DFT results

free-standing (001) slab of tetragonal (P42/nmc) Hf0.5Zr0.5O2 with 8 cation layers, top and bottom each with 2 replacement(s) of one O by 2 F per 26 Å² cell, alternating atomic layers of Hf and Zr, (hkl) in the 3.6 × 3.6 × 5.2 Å setting | one-shot HSE06 on r²SCAN+rVV10 orbitals and geometries (remark: not checked against measurements; it may have no barrier to the lower form; only metastable) | surface energy (mean of both faces, relative to the crystal and free HF and H2O at 0 K): -0.81 J/m2 | energy relative to the bulk monoclinic (P21/c) phase and free HF and H2O at 0 K: -36.6 meV per cation | energy change from the bare film (per O replaced by 2 F, taking up HF and giving off H2O, negative if favorable): -1.688 eV | change in ionisation energy from the bare film (from the bulk band edge, mean of both faces): 0.52 eV
a free-standing (001) film of 6 cation layers cut from brookite (Pbca) TiO2, indexed on a 9.2 × 5.4 × 5.1 Å cell, with 1 × (3 O replaced by 2 N) on each face per 50 Å² cell | PBEsol on r²SCAN+rVV10 geometries (remark: not checked against measurements) | surface energy (mean of both faces, relative to the crystal and free NH3 and H2O at 0 K): 2.31 J/m2 | energy change from the bare film (per 3 O replaced by 2 N, taking up NH3 and giving off H2O, negative if favorable): 3.980 eV | magnitude of the difference between its faces' vacuum levels: 0.00 eV
isolated slab with 8 metal-atom layers built from bulk non-polar Pbcn HfO2 in the (011) orientation, Miller indices referred to a 4.9 × 5.7 × 5.2 Å cell, 3 H2O adsorbed per 38 Å² surface cell on each side | PBEsol on r²SCAN+rVV10 geometries (remark: the same calculation in r2SCAN+rVV10 missed its lab check) | surface energy (mean of both faces, relative to the crystal and free H2O at 0 K): -0.21 J/m2 | energy change from the bare film (per H2O taken up, negative if favorable): -1.505 eV
unsupported GaN(110) film (NaCl structure, Fm-3m, 10 cation layers), (2×2) surface cell of 50 Å², 5 H2O adsorbed per side | r²SCAN+rVV10 (remark: this method missed its lab check) | surface energy (mean of both faces, relative to the crystal and free H2O at 0 K): -2.36 J/m2
a free-standing (001) film of 6 cation layers cut from antipolar orthorhombic (Pbca) ZrO2, indexed on a 10.1 × 5.3 × 5.1 Å cell, at +1.5% biaxial strain, bare | r²SCAN+rVV10 (remark: not checked against measurements; it may have no barrier to the lower form; only metastable) | surface energy (mean of both faces, relative to the equally strained crystal): 1.97 J/m2 | energy relative to the bulk monoclinic (P21/c) phase without strain: 601.5 meV per cation | energy above the lowest structure found for this film: 66 meV per cation | magnitude of the difference between its faces' vacuum levels: 0.00 eV
a free-standing (010) film of 10 cation layers cut from θ (C2/m) Al2O3, indexed on a 11.8 × 2.9 × 5.6 Å cell, with 3 H2O taken up on each face per 64 Å² cell | PBEsol on r²SCAN+rVV10 geometries (remark: the same calculation in r2SCAN+rVV10 missed its lab check) | surface energy (mean of both faces, relative to the crystal and free H2O at 0 K): 0.44 J/m2 | energy change from the bare film (per H2O taken up, negative if favorable): -1.768 eV
Co(20-21) slab in P63/mmc, unreconstructed stepped surface, (10-10) terraces with closely spaced top two planes, PBEsol minimum-energy edge termination with 8-fold coordinated Co as its least coordinated atom | r²SCAN+rVV10 on rescaled PBEsol geometries (remark: not checked against measurements) | surface energy: 2.84 J/m2 [measured: Co (Fm-3m): mean surface energy = 2.282 J/m² (high temperature, near melting point)]
Pt in Fm-3m, (465) surface, unreconstructed, vicinal to (111) | LDA on rescaled PBEsol geometries (remark: not checked against measurements) | surface energy: 2.15 J/m2 [measured: Pt (Fm-3m): mean surface energy = 2.28 J/m² (polycrystal)]
Ir in Fm-3m, (7 5 -1) surface, unreconstructed (110) vicinal | RPBE on rescaled PBEsol geometries (remark: not checked against measurements) | surface energy: 2.66 J/m2
free-standing GeO2(101) thin film (rutile, P42/mnm, 6 cation layers), p(2×1), both faces with 1 O replaced by 2 F apiece, per 46 Å² cell | one-shot HSE06 on r²SCAN+rVV10 orbitals and geometries (remark: not checked against measurements) | surface energy (mean of both faces, relative to the crystal and free HF and H2O at 0 K): 1.05 J/m2 | energy relative to the bulk rutile (P42/mnm) phase and free HF and H2O at 0 K: 253.1 meV per cation | energy change from the bare film (per O replaced by 2 F, taking up HF and giving off H2O, negative if favorable): -1.595 eV | change in ionisation energy from the bare film (from the bulk band edge, mean of both faces): 1.52 eV
a free-standing (01-11) film of 6 cation layers cut from hexagonal (P-3m1) La2O3, indexed on a 3.9 × 3.9 × 6.1 Å cell, 2×1 cell, with 3 NH3 taken up on each face per 55 Å² cell | one-shot HSE06 on r²SCAN+rVV10 orbitals and geometries (remark: not checked against measurements) | surface energy (mean of both faces, relative to the crystal and free NH3 at 0 K): 0.21 J/m2 | energy relative to the bulk hexagonal (P-3m1) phase and free NH3 at 0 K: 60.8 meV per cation | energy change from the bare film (per NH3 taken up, negative if favorable): -0.524 eV
freestanding (100)-oriented cubic fluorite CeO2 (Fm-3m) film 6 cation layers thick, surface oxygen replaced by chlorine (2 Cl per O), 1 O exchanged per side per 29 Å² | one-shot HSE06 on r²SCAN+rVV10 orbitals and geometries (remark: not checked against measurements) | surface energy (mean of both faces, relative to the crystal and free HCl and H2O at 0 K): 0.50 J/m2 | energy relative to the bulk cubic (fluorite, Fm-3m) phase and free HCl and H2O at 0 K: 153.2 meV per cation | energy change from the bare film (per O replaced by 2 Cl, taking up HCl and giving off H2O, negative if favorable): -1.856 eV | change in ionisation energy from the bare film (from the bulk band edge, mean of both faces): 1.45 eV